Calculated properties

Task: estimate the DFT (r2SCAN) result for nitrogen trapped by the titanium vacancy in TiRu (space group Pm-3m, #221) (N next to 1 Ru and 4 Ti, one Ru atom moved from its own site to a site of Ti) (remark: not checked against measurements).
Answer: binding energy of interstitial N to the vacancy (positive if they attract, without zero-point energy) 0.42 eV and binding energy of interstitial N to the vacancy (positive if they attract, with zero-point energy) 0.42 eV

Q: What does DFT (r2SCAN) give for nitrogen trapped by the silicon vacancy in Ti5Si3 (space group P6_3/mcm, #193) (N next to 4 Ti) (remark: not checked against measurements; a site further from the vacancy may bind it more)?
A: The binding energy of interstitial N to the vacancy (positive if they attract, without zero-point energy) is -0.92 eV and the binding energy of interstitial N to the vacancy (positive if they attract, with zero-point energy) is -0.89 eV.